DFT results

formula & case & method & remark & result \\
\hline
amorphous SiO$_2$ with a methylated surface, used as a model of SiOCH, having 2.8 Si-CH$_3$ and 1.4 OH per square nanometer & reaction O-H* + Zr(NMe2)4 → O-Zr(NMe2)3* + HNMe2 (Zr(NMe2)4 = tetrakis(dimethylamido)zirconium), 1.45 nm² supercell, gas pressure 10 Pa & transition-state theory on optB88-vdW//r2SCAN+rVV10 & r2SCAN+rVV10 missed its lab check on sticking probabilities; an upper limit; no saddle was found; one patch of a glass that a learned potential made; the slab may have a lower form & log10 of the probability of reaction per gas-surface collision at 250 °C 0.0 \\
pristine Mo(110) & reaction Mo(PhEt)2 → C16H19Mo* + H* (by C-H scission; Mo(PhEt)2 = bis(ethylbenzene)molybdenum) at a full inhibitor layer of pyridine (bound by pyridine → C5H4N* + ½ H2; 4.6 per nm²), less one molecule per cell,, 1.54 nm² supercell, gas pressure 10 Pa & transition-state theory on optB88-vdW//r2SCAN+rVV10 & not checked against measurements; a spectator ligand has slipped on or left its metal; a structure isn't fully relaxed; with estimated vibrations & log10 of the probability of reaction per gas-surface collision at 250 °C -13.1 \\
pristine Ru(0001) & reaction AlMe3 → AlCH3* + CH3* + CH3* (in which further bonds part too; AlMe3 = trimethylaluminium), 1.01 nm² supercell, gas pressure 10 Pa & transition-state theory on rev-vdW-DF2//r2SCAN+rVV10 & this method missed its lab check on sticking probabilities; an upper limit; no saddle was found & log10 of the probability of reaction per gas-surface collision at 250 °C 0.0 \\
gas-phase reaction Si(CH3)3(N(CH3)2) + cyclo[OSiH2OSiH2] → Si(CH3)3(OSiH2OSiH2N(CH3)2) & second reactant: a molecular model of a siloxane ring of two Si; surface modeled: silica & transition-state theory with Eckart tunneling on ωB97M-V//ωB97X-D3(BJ) & not checked against measurements; overstated, as the saddle lies below the reactants & decadic logarithm of the fraction of reactive collisions in the infinite-pressure limit at 100 °C -8.0; decadic logarithm of the fraction of reactive collisions in the infinite-pressure limit at 200 °C -7.8; decadic logarithm of the fraction of reactive collisions in the infinite-pressure limit at 300 °C -7.7; decadic logarithm of the fraction of reactive collisions in the infinite-pressure limit at 400 °C -7.5 \\
reaction MoCl$_4$(g) + SiH$_2$Cl$_2$(g) → Mo(SiHCl$_2$)Cl$_3$(g) + HCl(g) & - & transition-state theory with Eckart tunneling on ωB97M-V//ωB97X-D3(BJ) (ωB97X-V for some structures) & not checked against measurements & decadic logarithm of the fraction of reactive collisions in the infinite-pressure limit at 100 °C -25.3; decadic logarithm of the fraction of reactive collisions in the infinite-pressure limit at 200 °C -21.0; decadic logarithm of the fraction of reactive collisions in the infinite-pressure limit at 300 °C -18.1; decadic logarithm of the fraction of reactive collisions in the infinite-pressure limit at 400 °C -16.1 \\
a-HfO$_2$ (6.7 OH/nm²) & reaction OH* + tBuCOOH → O2CtBu* + H2O (tBuCOOH = pivalic acid), 1.19 nm² supercell, gas pressure 10 Pa & transition-state theory on rev-vdW-DF2//r2SCAN+rVV10 & this method missed its lab check on sticking probabilities; an upper limit; no saddle was found; one patch of a glass that a learned potential made; with estimated vibrations & log10 of the probability of reaction per gas-surface collision at 250 °C 0.0 \\
bare W(110) & reaction [C2H5O]* + MoCl5 → Cl* + [C2H5O]MoCl4 at a full inhibitor layer of ethanol (bound by EtOH → C2H5O* + ½ H2; 6.7 per nm²), 1.48 nm² cell, gas at 10 Pa & transition-state theory on r2SCAN+rVV10 & not checked against measurements; a lower path may exist; each molecule is taken to wait as the bound ion; from a constrained structure, not a true saddle; with estimated vibrations & log10 of the probability of reaction per gas-surface collision at 400 °C -0.2 \\
gas-phase reaction Hf(CH3O)3Cp + C6H5OH → Hf(OC6H5)(CH3O)3 + CpH & second reactant: a molecular model of a phenolic hydroxyl; surface modeled: an oxidised carbon mask, or a resist & transition-state theory with Eckart tunneling on ωB97M-V//ωB97X-D3(BJ) & not checked against measurements; part of the path wasn't followed, so the barrier may be higher & decadic logarithm of the fraction of reactive collisions in the infinite-pressure limit at 100 °C -13.7; decadic logarithm of the fraction of reactive collisions in the infinite-pressure limit at 200 °C -12.4; decadic logarithm of the fraction of reactive collisions in the infinite-pressure limit at 300 °C -11.4; decadic logarithm of the fraction of reactive collisions in the infinite-pressure limit at 400 °C -10.7 \\
a-Al$_2$O$_3$ (7.2 OH/nm²) & reaction O-H* + Hf(OiPr)4 → O-Hf(OiPr)3* + iPrOH (Hf(OiPr)4 = tetraisopropoxohafnium), 2.22 nm² supercell, gas pressure 10 Pa & transition-state theory on HSE06-D3(BJ)//r2SCAN+rVV10 & r2SCAN+rVV10 missed its lab check on sticking probabilities; a higher saddle may lie on the way; an upper limit; no saddle was found; one patch of a glass that a learned potential made; the slab has a lower form & log10 of the probability of reaction per gas-surface collision at 250 °C 0.0 \\
hydroxylated m-ZrO$_2$($\bar{1}$11) with 4.5 bridging OH/nm² & reaction O-H* + Mo(NtBu)2(NMe2)2 → O-Mo(NtBu)2(NMe2)* + HNMe2 (Mo(NtBu)2(NMe2)2 = bis(tert-butylimido)bis(dimethylamido)molybdenum), 1.33 nm² supercell, gas pressure 10 Pa & transition-state theory on r2SCAN+rVV10 & this method missed its lab check on sticking probabilities; a lower path may exist & log10 of the probability of reaction per gas-surface collision at 250 °C 0.0 \\
gas-phase ligand exchange Pt(MeCp)(CH3)3 + SiH2I2 → Pt(MeCp)(CH3)2I + SiH2ICH3 & - & transition-state theory with Eckart tunneling on ωB97M-V//ωB97X-D3(BJ) & not checked against measurements; part of the path wasn't followed, so the barrier may be higher & decadic logarithm of the fraction of reactive collisions in the infinite-pressure limit at 100 °C -27.8; decadic logarithm of the fraction of reactive collisions in the infinite-pressure limit at 200 °C -23.5; decadic logarithm of the fraction of reactive collisions in the infinite-pressure limit at 300 °C -20.6; decadic logarithm of the fraction of reactive collisions in the infinite-pressure limit at 400 °C -18.6 \\
the gas-phase reaction RuO4 + SiH(OSiH3)3 → RuO2(OSi(OSiH3)3)(OH) & second reactant: a molecular model of a hydride; surface modeled: silica & transition-state theory with Eckart tunneling on ωB97M-V//ωB97X-D3(BJ) & not checked against measurements & decadic logarithm of the fraction of reactive collisions in the infinite-pressure limit at 100 °C -9.2; decadic logarithm of the fraction of reactive collisions in the infinite-pressure limit at 200 °C -8.3; decadic logarithm of the fraction of reactive collisions in the infinite-pressure limit at 300 °C -7.7; decadic logarithm of the fraction of reactive collisions in the infinite-pressure limit at 400 °C -7.2 \\
gas-phase reaction Al(CH3)3 + Si(OH)(NH2)3 → Al(OSi(NH2)3)(CH3)2 + CH4 & second reactant: a molecular model of a silanol on nitride; surface modeled: silicon nitride & transition-state theory with Eckart tunneling on ωB97M-V//ωB97X-D3(BJ) & not checked against measurements; overstated, as the saddle lies below the reactants & decadic logarithm of the fraction of reactive collisions in the infinite-pressure limit at 100 °C -2.0; decadic logarithm of the fraction of reactive collisions in the infinite-pressure limit at 200 °C -2.9; decadic logarithm of the fraction of reactive collisions in the infinite-pressure limit at 300 °C -3.5; decadic logarithm of the fraction of reactive collisions in the infinite-pressure limit at 400 °C -3.9 \\
amorphous WO3 with 4.1 OH per nm² (a model of tungsten's native oxide) & reaction [C4H9O3P]H* + MoCl5 → [C4H9O3P]MoCl4* + HCl at a full inhibitor layer of butylphosphonic acid (bound by BuPO3H2 + OH* → PC4H10O3* + H2O; 1.4 per nm²), 1.46 nm² cell, gas at 10 Pa & transition-state theory on rev-vdW-DF2//r2SCAN+rVV10 & not checked against measurements; no saddle was found; one patch of a glass that a learned potential made; the products lie above the transition state; with estimated vibrations & log10 of the probability of reaction per gas-surface collision at 400 °C -5.2 \\
the gas-phase abstraction InCl3 + H → InCl2 + HCl & - & transition-state theory with Eckart tunneling on ωB97M-V//ωB97X-D3(BJ) & overstated, as the saddle lies below the reactants & decadic logarithm of the fraction of reactive collisions in the infinite-pressure limit at 100 °C -2.5; decadic logarithm of the fraction of reactive collisions in the infinite-pressure limit at 200 °C -2.4; decadic logarithm of the fraction of reactive collisions in the infinite-pressure limit at 300 °C -2.3; decadic logarithm of the fraction of reactive collisions in the infinite-pressure limit at 400 °C -2.2 \\
homogeneous gas reaction MoBr$_4$ + SiH$_3$ → MoBr$_3$ + SiH$_3$Br (abstraction route) & - & transition-state theory with Eckart tunneling on ωB97M-V//ωB97X-D3(BJ) & not checked against measurements; in ωB97M-V at 300 °C it's limited by collisions, so only an upper bound; overstated, as the saddle lies below the reactants & decadic logarithm of the fraction of reactive collisions in the infinite-pressure limit at 100 °C 0.0; decadic logarithm of the fraction of reactive collisions in the infinite-pressure limit at 200 °C 0.0; decadic logarithm of the fraction of reactive collisions in the infinite-pressure limit at 300 °C 0.0; decadic logarithm of the fraction of reactive collisions in the infinite-pressure limit at 400 °C -0.1 \\
the gas-phase abstraction RhCl(PF3)2 + H → Rh(PF3)2 + HCl & - & transition-state theory with Eckart tunneling on ωB97M-V//ωB97X-D3(BJ) & not checked against measurements; in ωB97M-V at 300 °C it's limited by collisions, so only an upper bound; part of the path wasn't followed, so the barrier may be higher; overstated, as the saddle lies below the reactants & decadic logarithm of the fraction of reactive collisions in the infinite-pressure limit at 100 °C 0.0; decadic logarithm of the fraction of reactive collisions in the infinite-pressure limit at 200 °C 0.0; decadic logarithm of the fraction of reactive collisions in the infinite-pressure limit at 300 °C 0.0; decadic logarithm of the fraction of reactive collisions in the infinite-pressure limit at 400 °C 0.0 \\
reaction AlF$_3$(g) + Si$_2$H$_6$(g) → Al(SiH$_3$)F$_2$(g) + SiH$_3$F(g) & - & transition-state theory with Eckart tunneling on ωB97M-V//ωB97X-D3(BJ) & not checked against measurements & decadic logarithm of the fraction of reactive collisions in the infinite-pressure limit at 100 °C -14.9; decadic logarithm of the fraction of reactive collisions in the infinite-pressure limit at 200 °C -12.7; decadic logarithm of the fraction of reactive collisions in the infinite-pressure limit at 300 °C -11.3; decadic logarithm of the fraction of reactive collisions in the infinite-pressure limit at 400 °C -10.2 \\
MoO$_2$Br$_2$ + CO → MoOBr$_2$ + CO$_2$ (O transfer, gas phase) & - & transition-state theory with Eckart tunneling on ωB97M-V//ωB97X-D3(BJ) & this method missed its lab check on rates; needs a change of spin, so may be far slower & base-10 logarithm of the high-pressure-limit probability of reaction per collision on the singlet potential energy surface at 100 °C -22.9; base-10 logarithm of the high-pressure-limit probability of reaction per collision on the singlet potential energy surface at 200 °C -19.1; base-10 logarithm of the high-pressure-limit probability of reaction per collision on the singlet potential energy surface at 300 °C -16.5; base-10 logarithm of the high-pressure-limit probability of reaction per collision on the singlet potential energy surface at 400 °C -14.7 \\
Cu$_2$O(100) slab with 5.6 bridge-bonded OH per nm² (native Cu oxide model) & reaction O-H* + MoCl5 → O-MoCl4* + HCl at a full inhibitor layer of butylphosphonic acid (bound by BuPO3H2 + OH* → PC4H10O3* + H2O; 5.6 per nm²), less one molecule per cell,, 1.43 nm² supercell, gas pressure 10 Pa & transition-state theory on HSE06-D3(BJ)//r2SCAN+rVV10 & not checked against measurements; a higher saddle may lie on the way; a surface atom is drawn up, over an unknown barrier; an unconfirmed saddle; the reference layer relaxed to a lower form; with estimated vibrations & log10 of the probability of reaction per gas-surface collision at 400 °C -6.9 \\
gas-phase protolysis Ir(EtCp)(chd) + HI → Ir(chd)I + EtCpH & EtCpH: 1-ethylcyclopentadiene, chd: 1,3-cyclohexadiene & transition-state theory with Eckart tunneling on ωB97M-V//ωB97X-D3(BJ) & this method missed its lab check on rates & decadic logarithm of the fraction of reactive collisions in the infinite-pressure limit at 100 °C -16.1; decadic logarithm of the fraction of reactive collisions in the infinite-pressure limit at 200 °C -13.7; decadic logarithm of the fraction of reactive collisions in the infinite-pressure limit at 300 °C -12.1; decadic logarithm of the fraction of reactive collisions in the infinite-pressure limit at 400 °C -11.0 \\
clean (100) surface of TiN & reaction Ru(EtCp)(dmpd) → Ru(EtCp)* + dmpd* (Ru(EtCp)(dmpd) = (2,4-dimethylpentadienyl)(ethylcyclopentadienyl)ruthenium) at a full inhibitor layer of aniline (bound by aniline → C6H6N* + ½ H2; 4.5 per nm²), less one molecule per cell,, 1.78 nm² supercell, gas pressure 10 Pa & transition-state theory on optB88-vdW//r2SCAN+rVV10 & not checked against measurements; a structure isn't fully relaxed; from a constrained structure, not a true saddle; the inhibitors move aside, over an unknown barrier; with estimated vibrations & log10 of the probability of reaction per gas-surface collision at 250 °C -37.5 \\
the gas-phase ligand exchange Rh(CH2CHCH2)(CO)2 + BH3 → RhH(CO)2 + BH2CH2CHCH2 & - & transition-state theory with Eckart tunneling on ωB97M-V//ωB97X-D3(BJ) & not checked against measurements; in ωB97M-V at 300 °C it's limited by the products' separation, so only an upper bound; overstated, as the saddle lies below the reactants & decadic logarithm of the fraction of reactive collisions in the infinite-pressure limit at 100 °C -10.3; decadic logarithm of the fraction of reactive collisions in the infinite-pressure limit at 200 °C -7.6; decadic logarithm of the fraction of reactive collisions in the infinite-pressure limit at 300 °C -5.8; decadic logarithm of the fraction of reactive collisions in the infinite-pressure limit at 400 °C -4.6 \\
TaI$_5$ + AlH$_3$ → TaHI$_4$ + AlH$_2$I (gas-phase ligand exchange) & - & transition-state theory with Eckart tunneling on ωB97M-V//ωB97X-D3(BJ) & not checked against measurements; in ωB97M-V at 300 °C it's limited by collisions, so only an upper bound; overstated, as the saddle lies below the reactants & decadic logarithm of the fraction of reactive collisions in the infinite-pressure limit at 100 °C 0.0; decadic logarithm of the fraction of reactive collisions in the infinite-pressure limit at 200 °C 0.0; decadic logarithm of the fraction of reactive collisions in the infinite-pressure limit at 300 °C 0.0; decadic logarithm of the fraction of reactive collisions in the infinite-pressure limit at 400 °C 0.0 \\